crystal	symmetry	system	functional	result
B8N3P4As	Pmm2, #25	-	PBEsol	calculated widest gap near the Fermi level 0.362 eV; calculated gap between filled and empty levels 0.362 eV
Y8SbAs3Te4	R-3m	neutral Te vacancy (site 1 of 2), 32-atom cell, from the pure elements	r²SCAN	formation energy 3.86 eV